{"compound": "(010)-oriented ordered Sn0.5Si0.5O2 surface", "space_group": "Cmmm", "system": "6.4 Å film", "method": "DFT-PBE", "remark": "doubtful: it includes the strain energy of another functional's geometry", "surface energy [J/m²]": 0.88}
{"compound": "(11-20)-oriented MgPbSeTe surface", "space_group": "R3m", "system": "6.4 Å film", "method": "DFT (LDA)", "remark": "doubtful: it includes the strain energy of another functional's geometry", "surface energy [J/m²]": 0.61}
{"compound": "(100)-oriented ordered Mg0.2Zn0.8Se0.2Te0.8 surface", "space_group": "Imm2", "system": "8.7 Å film", "method": "DFT-PBE", "surface energy [J/m²]": 0.24}
{"compound": "FeCo5 intermetallic", "space_group": "P2/m", "system": "(001) surface plane, 12.0 Å film", "method": "EAM (force field)", "surface energy [J/m²]": 1.96}
{"compound": "(010)-oriented AsIn3PSb surface", "space_group": "Imm2", "system": "4.4 Å film", "method": "DFT-PBE", "remark": "doubtful: it includes the strain energy of another functional's geometry", "surface energy [J/m²]": 0.34}
{"compound": "Ta2VC3 (tantalum vanadium carbide)", "space_group": "C2/c", "system": "(010) surface plane, 4.6 Å film", "method": "r2SCAN+rVV10", "remark": "doubtful: it includes the strain energy of another functional's geometry", "surface energy [J/m²]": 3.66}
{"compound": "(110)-oriented alpha-tungsten disilicide surface", "system": "6.8 Å film", "method": "DFT-PBEsol", "remark": "doubtful: it includes the strain energy of another functional's geometry", "surface energy [J/m²]": 2.53}
{"compound": "HgZnO2", "space_group": "P3m1", "system": "(11-20) surface, 6.8 Å film", "method": "DFT-PBEsol", "remark": "doubtful: it includes the strain energy of another functional's geometry", "surface energy [J/m²]": 0.41}
{"compound": "(110)-oriented B3 aluminum arsenide surface", "system": "12.2 Å film", "method": "DFT (LDA)", "surface energy [J/m²]": 0.91}
{"compound": "Ni2AsSb", "space_group": "P-6m2", "system": "(11-20) surface, 7.5 Å film", "method": "DFT-r2SCAN", "surface energy [J/m²]": 0.99}
{"compound": "(11-20)-oriented BInP2 surface", "space_group": "R3m", "system": "3.6 Å film", "method": "optB88-vdW", "remark": "doubtful: it includes the strain energy of another functional's geometry", "surface energy [J/m²]": 0.25}
{"compound": "PdNiSi2", "space_group": "P21/m", "system": "(001) surface, 17.8 Å film", "method": "DFT-PBE", "surface energy [J/m²]": 1.63}
{"compound": "FeCo2Pt intermetallic", "space_group": "Pmmm", "system": "(110) surface plane, 8.4 Å film", "method": "MACE-MPA-0 (machine-learned potential)", "surface energy [J/m²]": 1.79}
{"compound": "NiSb2", "space_group": "Pnnm", "system": "(010) surface, 9.6 Å film", "method": "MACE-MPA-0 (machine-learned potential)", "surface energy [J/m²]": 0.60}
{"compound": "(010)-oriented germanium diselenide surface", "space_group": "Fdd2", "system": "21.3 Å film", "method": "DFT (LDA)", "surface energy [J/m²]": 0.36}
{"compound": "(0001)-oriented C40 vanadium disilicide surface", "space_group": "P6222", "system": "10.5 Å film", "method": "PET-OMat-S (machine-learned potential)", "surface energy [J/m²]": 1.98}
{"compound": "RhAuPb4 intermetallic", "space_group": "I422", "system": "(100) surface plane, 13.9 Å film", "method": "PET-OMat-S (machine-learned potential)", "surface energy [J/m²]": 0.34}
{"compound": "Al2Cu intermetallic", "space_group": "C2/m", "system": "(100) surface plane, 13.4 Å film", "method": "PET-MAD-S 1.6 (machine-learned potential)", "surface energy [J/m²]": 1.06}
{"compound": "(110)-oriented sodium lanthanum oxide surface", "space_group": "I41/amd", "system": "8.5 Å film", "method": "PBE+D3", "remark": "doubtful: it includes the strain energy of another functional's geometry", "surface energy [J/m²]": 1.52}
{"compound": "Mg3Cu5 intermetallic", "space_group": "Amm2", "system": "(010) surface plane, 6.0 Å film", "method": "DFT (LDA)", "remark": "doubtful: it includes the strain energy of another functional's geometry", "surface energy [J/m²]": 1.73}
{"compound": "O3-NaCoO2", "space_group": "R-3m", "system": "(11-20) surface, 4.4 Å film", "method": "revPBE", "remark": "doubtful: it includes the strain energy of another functional's geometry", "surface energy [J/m²]": 1.37}
{"compound": "Ni3In2Bi2 intermetallic", "space_group": "C2/m", "system": "(001) surface plane, 10.2 Å film", "method": "DFT-PBEsol", "surface energy [J/m²]": 0.70}
{"compound": "LiRhAl2 intermetallic", "space_group": "Fm-3m", "system": "(110) surface plane, 8.5 Å film", "method": "PET-MAD-S 1.6 (machine-learned potential)", "surface energy [J/m²]": 1.38}
{"compound": "In4GaAs5", "space_group": "R3m", "system": "(11-20) surface, 6.4 Å film", "method": "WC", "remark": "doubtful: it includes the strain energy of another functional's geometry", "surface energy [J/m²]": 0.59}
{"compound": "SrLaI4 (strontium lanthanum iodide)", "space_group": "C2/c", "system": "(001) surface plane, 6.2 Å film", "method": "DFT-PBE", "surface energy [J/m²]": 0.21}
{"compound": "MgAl4 intermetallic", "space_group": "C2/m", "system": "(001) surface plane, 6.2 Å film", "method": "PET-OMAD-S (machine-learned potential)", "surface energy [J/m²]": 1.15}
{"compound": "(001)-oriented potassium fluoride surface", "space_group": "Fm-3m", "system": "10.8 Å film", "method": "SevenNet-l3i5+D3(BJ) (machine-learned potential)", "surface energy [J/m²]": 0.34}
{"compound": "(110)-oriented fcc rhodium surface", "system": "10.7 Å film", "method": "MEAM (force field)", "surface energy [J/m²]": 2.92}
{"compound": "TiIrO4 (titanium iridium oxide)", "space_group": "Cmmm", "system": "(100) surface plane, 6.4 Å film", "method": "CHGNet 0.3.0 (machine-learned potential)", "surface energy [J/m²]": 0.69}
{"compound": "Pd2LiBi intermetallic", "space_group": "P4/mmm", "system": "(110) surface plane, 4.8 Å film", "method": "PET-OMat-S (machine-learned potential)", "surface energy [J/m²]": 0.37}
{"compound": "IrPd2 intermetallic", "space_group": "Cmmm", "system": "(010) surface plane, 5.8 Å film", "method": "PET-OMat-S (machine-learned potential)", "surface energy [J/m²]": 2.26}
{"compound": "InGa2Sb3", "space_group": "I-4m2", "system": "(100) surface, 4.4 Å film", "method": "PBEsol+D3", "remark": "doubtful: it includes the strain energy of another functional's geometry", "surface energy [J/m²]": 0.59}